Computed values

rhombohedral ScInO<sub>3</sub> in R3, No. 146
functional: PBE
remark: without LO-TO splitting
highest zone-center phonon frequency: 589 cm⁻¹

rhombohedral NiCoFe<sub>3</sub> in R3m, No. 160
functional: MEAM (force field)
bulk modulus: 188 GPa